Q: What does r2SCAN with HSE06 band edges give for vanadium substituting for In in InAl₃As₄ [P4̄3m] (defect formation energy minimized over growth conditions)?
A: The E_f(q = +2, E_F = E_VBM) is 1.58 eV, the E_f(q = +1, E_F = E_VBM) is 1.26 eV, the E_f(q = 0, E_F = E_VBM) is 1.27 eV, the E_f(q = -1, E_F = E_VBM) is 2.97 eV and the E_f(q = -2, E_F = E_VBM) is 5.59 eV.

Q: What does r2SCAN with HSE06 band edges give for a missing Ag atom in Ag₂MgSiSe₃S [Cm] (defect formation energy minimized over growth conditions)?
A: The E_f(q = 0, E_F = E_VBM) is 0.71 eV and the E_f(q = -1, E_F = E_VBM) is 0.87 eV.

Task: estimate the r2SCAN+rVV10 with HSE06 band edges result for Te on I's site in Na2PbI4 [Cmmm] (site 4g at 0.24 0 0, in the growth that favours it most).
Answer: E_f(q = +2, E_F = E_VBM) 1.36 eV, E_f(q = +1, E_F = E_VBM) 1.28 eV, E_f(q = 0, E_F = E_VBM) 1.71 eV and E_f(q = -1, E_F = E_VBM) 2.66 eV

Task: estimate the r2SCAN with HSE06 band edges result for Ge on Ca's site in CaGe2O5 [P-1] (in the growth that favours it most) (remark: further charges may be stable).
Answer: E_f(q = +2, E_F = E_VBM) -2.72 eV, E_f(q = +1, E_F = E_VBM) -0.62 eV and E_f(q = 0, E_F = E_VBM) 1.19 eV